Computed values

crystal	space group	system	method	remark	formation energy [eV]
Ba-Pd-Bi compound BaPd4Bi2	P4_2/mnm	neutral point defect Pd_Ba, 28-atom cell, from the pure elements	PET-OMat-S (machine-learned potential)	-	1.81
CaPtPdAl2	P4/nmm	neutral Al-on-Pt antisite, 40-atom cell, from the pure elements	OFR2	doubtful: it includes the strain energy of another functional's geometry	2.37
TaTi5C4Si2	P-3m1	neutral point defect Va_Ta, 48-atom cell, from the pure elements	DFT (r2SCAN)	-	5.70
PtAuBi2	R-3m	neutral Bi vacancy, 28-atom cell, from the pure elements	hybrid DFT (HSE06)	doubtful: it includes the strain energy of another functional's geometry	1.19
CuInSn	P4/nmm	neutral Cu-on-Sn antisite, 24-atom cell, from the pure elements	SevenNet-l3i5 (machine-learned potential)	-	0.53
V-Mn-Ir-Ni compound VMnIrNi	Pmmm	neutral point defect Mn_Ir, 32-atom cell, from the pure elements	DFT-LDA	doubtful	0.94
Ta-Nb compound Ta8Nb	I4/mmm	neutral point defect O_i, 27-atom cell, Nb-rich	mBEEF	doubtful: it includes the strain energy of another functional's geometry	-3.91
Hf4S2Se5Te	Pm	neutral point defect Va_Te, 48-atom cell, from the pure elements	r2SCAN+D3(BJ)-ATM	doubtful: it includes the strain energy of another functional's geometry	2.74